Computed values

1. Ba1 Mo1 O3 [P21/m]: r²SCAN+U volume 14.1 Å³ per atom